Simulation summary

formula  theory  remark  molar enthalpy of reaction at 298 K [kJ mol⁻¹]
gas-phase reaction Hf(CH3O)(MeCp)2(CH3) → Hf(CH3O)(MeCp)(CH3) + MeCp  r²SCAN-D4//PBE0-D3(BJ)  not checked against measurements  366.8